Simulation summary

compound & system & functional & remark & result \\
\hline
the aqueous oxidation of the Si-H bond of SiH(GeH3)2-H (a cluster model of SiGe) by H2SO5 & 3 further explicit waters, etchant at 1 mol/L, its parts already together, one-step oxidation & ωB97M-V/SMD//B3LYP-D4 & this method missed its lab check; probably too high, as this functional overestimates saddles with a long O-O bond & electronic energy of the transition state relative to the separated reactants (Si-O forms, H-O forms, Si-H breaks, O-O breaks and H transfer) 99.3 kJ/mol \\
aqueous cleavage of the In-O bond of In(OH)2(H2O)-OZn(OH)(H2O)2 (a cluster model of an oxide of In, Ga, Zn or Sn, such as IGZO or ITO) by water & 3 extra explicit H2O, pure water, hydrolysis reaction & ωB97M-V/SMD//B3LYP-D4 & this method missed its lab check; includes the metal's uptake of water; the metal may hold too few waters; forms with a further bridge, which can be much lower, were left out & ΔE$_{elec}$(TS, In–O cleavage) vs. separated reactants -35.5 kJ mol⁻¹; ΔE$_{elec}$ of the product complex vs. separated reactants -41.0 kJ mol⁻¹ \\
hydrolytic cleavage of the vanadium–oxygen bond of the V$_2$O$_5$ model compound VO(OH)$_2$-OVO(OH)$_2$ by H2O in an aqueous medium & 3 extra explicit H2O, pure water, hydrolysis reaction & ωB97M-V/SMD//B3LYP-D4 & this method missed its lab check; includes the metal's uptake of water; the metal may hold too few waters; forms with a further bridge, which can be much lower, were left out & ΔE$_{elec}$(TS, V–O cleavage) vs. separated reactants -27.9 kJ mol⁻¹ \\